Computed values

r²SCAN+rVV10 predicts that CsLaSe2 (R-3m) has a D_calc of 4.99 g/cc, an E_hull (compound itself excluded from the hull) of -126 meV/atom and a cohesive energy of the solid of 4.70 eV per atom.
r²SCAN+rVV10 gives LiMgPdSb (F-43m) a D_calc of 6.14 g/cc, a cohesive energy of the solid of 3.14 eV per atom and an electronic density of states at the Fermi level N(E_F) of 0.30 per eV per atom.
DFT (r2SCAN) gives ThAuSi (P-6m2) a D_calc of 11.36 g/cc, a cohesive energy of the solid of 5.53 eV per atom and an electronic density of states at the Fermi level N(E_F) of 0.76 per eV per atom.
r²SCAN+U gives CrO3 (chromic anhydride) (Ama2) a D_calc of 2.82 g/cc and an E_hull (compound itself excluded from the hull) of 70 meV/atom. Measurements on it find a density of 2.74 g/cm³.
DFT (PBE) predicts that Sr3Ir4Sn4 (I-43m) has a D_calc of 9.17 g/cc, an E_hull (compound itself excluded from the hull) of -31 meV/atom, a cohesive energy of the solid of 4.75 eV per atom and an electronic density of states at the Fermi level N(E_F) of 0.73 per eV per atom.
r²SCAN+rVV10 gives Tl2HgSnTe4 (I-42m) a D_calc of 7.90 g/cc, an E_hull (compound itself excluded from the hull) of -17 meV/atom and a cohesive energy of the solid of 2.66 eV per atom.
DFT (r2SCAN) gives LaRuSi (P4/nmm) a D_calc of 6.86 g/cc, an E_hull (compound itself excluded from the hull) of -32 meV/atom, a cohesive energy of the solid of 5.81 eV per atom and an electronic density of states at the Fermi level N(E_F) of 0.73 per eV per atom.
r²SCAN+D4 predicts that YSF (yttrium sulfofluoride) (P63mc) has a D_calc of 4.00 g/cc and an E_hull (compound itself excluded from the hull) of 46 meV/atom. When YSF (hexagonal β, P63/mmc) is measured, the density is 3.93 g/cm³ (293 K, directly measured, not X-ray, direct density measurement).